| Crystal | Space group | Theory | Remark | ΔH_mix relative to GeSc2Te4 (I-4) and GeGa2Te4 (I-4) [meV atom⁻¹] |
|---|---|---|---|---|
| GeScGaTe4 | I-4, #82 | optB88-vdW | doubtful: it includes the strain energy of another functional's geometry | 11.49 |